## pristine (10$\bar{1}$0)-oriented slab of wurtzite-phase ZnO, W atom (in F4W; bonded to 4 F, and to 2 O of the surface) of the adsorbed product of the step WF5* → WF4* + F* (earlier: WF6 dissociates at its bond to F), adsorbed at a surface density of 0.75 × 10¹⁴ per cm²
PBEsol ΔSCF on r2SCAN+rVV10 geometries results
remark: not checked against measurements; the product may have lower forms; less sure, as electrons probably drifted into a level that the hole pulls down; less sure for a transition metal in a compound
W 4f7/2 core-level shift with respect to W bound to 6 F atoms in gaseous WF$_{6}$: -4.24 eV

## bare Rh(111) surface, W atom (bonded to 6 Cl, and to Rh of the surface) of intact adsorbed WCl6, adsorbed at a surface density of 1.01 × 10¹⁴ per cm²
r2SCAN ΔSCF on r2SCAN+rVV10 geometries results
remark: not checked against measurements; at best metastable, as a reacted form is lower; less sure for a transition metal in a compound
XPS chemical shift of W 4f7/2 vs. W bonded to 6 Cl in WCl$_{6}$(g) (adsorbate-free surface work function added): -5.57 eV
initial-state W 4f7/2 binding energy shift (vs. W bound to 6 Cl in gaseous WCl$_{6}$, work function of the adsorbate-free surface added): -2.31 eV
final-state (FS) term of the W 4f7/2 CLS (ref. W bound to 6 Cl in WCl$_{6}$ gas, adsorbate-free surface WF added): -3.26 eV